Formula & Symmetry & Case & Functional & E$_{vac}$ − E$_{F}$ [eV] \\
\hline
AlPd$_{2}$Sr$_{2}$ (100) surface & Fdd2 & terminated by a half layer of Al over Sr & r²SCAN & 2.87 \\
Sc4O & Cmce & (010) surface, ending in Sc over Sc and O & r²SCAN & 3.49 \\
As$_{2}$SiTi$_{3}$Zr$_{3}$ (0001) surface & P-62m & terminated by Zr$_{3}$Si over Ti$_{3}$As$_{2}$ & r²SCAN & 3.56 \\
TiW (001) surface & Pmmn & terminated by 2 Ti over TiW & r²SCAN & 4.58 \\
B11 CuTi (101) surface & - & terminated by a half layer of Ti over Ti & r²SCAN & 3.53 \\
BaAg3Al2 & Cmcm & (110) surface, ending in Ag over Ag & r²SCAN & 3.37 \\
Ag6SiO4(SO4) & I41/amd & (001) surface, ending in 4 Ag over 4 O & r²SCAN & 4.28 \\
Nb2Ru3Ge2 & R3m & (10-11) surface, ending in half a plane of Ge over Nb & r²SCAN & 3.75 \\
Al$_{12}$LaO$_{19}$ (10-11) surface & P6$_{3}$mc & terminated by Al (out of Al$_{2}$O$_{4}$) over O (out of AlO), O (out of AlO), 2 O (out of Al$_{3}$O$_{2}$), 2 O (out of 5 O) and 2 Al & r²SCAN & 2.62 \\
MgO$_{6}$ReSr$_{2}$ (101) surface & I4/m & terminated by a half layer of Mg over O & r²SCAN & 2.19 \\
Fe6GeSi & P4/mmm & (101) surface, ending in half a plane of Fe over 2 Fe and GeSi & r²SCAN & 3.96 \\
C$_{4}$MoTi$_{4}$ (110) surface & I4/m & terminated by a half layer of Mo over TiC & r²SCAN & 3.24 \\